First-principles data

Crystal & Case & Theory & Remark & Result \\
\hline
indium zinc oxide (amorphous, 1 In per 5 Zn) & Zn atom (bonded to 4 O at 1.88 to 2.11 Å), quenched, defect-free, sample ID 3 & LAK on r2SCAN geometries & such values missed their lab check; a learned potential made the glass & nuclear quadrupole coupling constant C_Q of ⁶⁷Zn -26.2 MHz \\
amorphous In-Zn oxide (In:Zn = 1:2) & Zn atom (bonded to 5 O at 1.99 to 2.15 Å), defect-free, quenched sample 5 & r2SCAN with semicore states & such values missed their lab check; a learned potential made the glass & nuclear quadrupole coupling constant C_Q of ⁶⁷Zn -5.9 MHz \\
gallium zinc oxide (amorphous, 1 Ga per 5 Zn) & Zn atom (bonded to 4 O at 1.98 to 2.12 Å), quenched, defect-free, sample ID 3 & LAK on r2SCAN geometries & such values missed their lab check; a learned potential made the glass & nuclear quadrupole coupling constant C_Q of ⁶⁷Zn -22.8 MHz \\
gallium zinc oxide (amorphous, 1 Ga per 1 Zn) & Zn atom (bonded to 4 O at 1.94 to 2.06 Å), quenched, defect-free, sample ID 5 & LAK on r2SCAN geometries & such values missed their lab check; a learned potential made the glass; the sign means little, as η is near 1 & nuclear quadrupole coupling constant C_Q of ⁶⁷Zn -18.6 MHz \\
indium zinc oxide (amorphous, 1 In per 3 Zn) & Zn atom (bonded to 3 O at 1.88 to 1.92 Å), quenched, defect-free, sample ID 6 & r2SCAN with semicore states & such values missed their lab check; a learned potential made the glass & nuclear quadrupole coupling constant C_Q of ⁶⁷Zn 57.5 MHz \\
gallium zinc oxide (amorphous, 1 Ga per 2 Zn) & Zn atom (with a share of the trapped electrons; neighbours O at 1.98, 2.04 and 2.23 Å; nearest metal Zn at 2.34 Å; 4.12 Å from the defect) at interstitial H (charge -1; as a hydroxyl; nearest metals Zn at 2.2 Å, Zn at 2.4 Å, Zn at 2.4 Å, Zn at 2.4 Å and Zn at 2.7 Å) & HSE06 on r2SCAN geometries & such values missed their lab check; a learned potential made the glass; metals trap two of the electrons, and in HSE06 such forms are almost never as stable as charge +1; includes a lasting rearrangement of the glass & nuclear quadrupole coupling constant C_Q of ⁶⁷Zn 23.5 MHz; η_Q 0.88 \\
indium zinc oxide (amorphous, 2 In per 1 Zn) & Zn atom (bonded to 4 O; 3.71 Å from the defect) at interstitial H (charge -1; as H on metal; nearest metals In at 1.8 Å, In at 2.0 Å, Zn at 2.9 Å, Zn at 3.1 Å and In at 3.4 Å) & r2SCAN & such values missed their lab check; a learned potential made the glass; usually not the lowest form at this charge & nuclear quadrupole coupling constant C_Q of ⁶⁷Zn 9.7 MHz; η_Q 0.70 \\